Calculated properties

| Formula | Case | Theory | Remark | Quadrupole coupling C_Q of ⁶⁷Zn [MHz] |
|---|---|---|---|---|
| amorphous mixed oxide of indium, gallium and zinc in the atomic proportions 1:3:6 | Zn atom (bonded to 4 O; 2.14 Å from the defect) at an O vacancy (charge 0; the missing O was bonded to 1 In, 1 Ga and 2 Zn; nearest metals In at 1.6 Å, Ga at 1.9 Å, Zn at 2.1 Å, Zn at 2.1 Å and Zn at 3.5 Å) | LAK on r2SCAN geometries | such values missed their lab check; a learned potential made the glass | 43.8 |
| gallium zinc oxide (amorphous, 1 Ga per 2 Zn) | Zn atom (bonded to 4 O; 2.72 Å from the defect) at interstitial H (charge -1; as a hydroxyl; nearest metals Zn at 2.4 Å, Zn at 2.5 Å, Ga at 2.6 Å, Zn at 2.7 Å and Ga at 3.2 Å) | LAK on r2SCAN geometries | such values missed their lab check; a learned potential made the glass; the structure isn't a minimum in HSE06; metals trap two of the electrons, and in HSE06 such forms are almost never as stable as charge +1; includes a lasting rearrangement of the glass | 24.3 |
| gallium zinc oxide (amorphous, 2 Ga per 1 Zn) | Zn atom (bonded to 4 O at 1.90 to 2.00 Å), defect-free, melt-quenched sample 5 | HSE06 on r2SCAN geometries | such values missed their lab check; a learned potential made the glass | -13.1 |
| gallium zinc oxide (amorphous, 1 Ga per 5 Zn) | Zn atom (bonded to 4 O; 3.85 Å from the defect) (the higher in coupling of 2 such) at an O vacancy (charge 0; the missing O was bonded to 4 Zn; nearest metals Zn at 1.3 Å, Zn at 1.7 Å, Zn at 1.8 Å, Zn at 2.9 Å and Zn at 3.5 Å) | LAK on r2SCAN geometries | such values missed their lab check; a learned potential made the glass | 20.1 |